Simulation summary

Crystal & Symmetry & System & Theory & Result \\
\hline
Ca2Ti2SnO8 & C2/m & -3% uniaxial strain along [001] & MACE-MPA-0+D3(BJ) (machine-learned potential) & ΔE vs. the undeformed cell 6.462 meV atom⁻¹; uniaxial stress σ (positive in tension) -5.206 GPa \\
Ge₄Zr₃ & Cmcm & +1% biaxial strain in the (100) plane & PET-MAD-S 1.6 (machine-learned potential) & ΔE vs. the undeformed cell 2.308 meV atom⁻¹; mean biaxial stress (tension positive) 1.968 GPa \\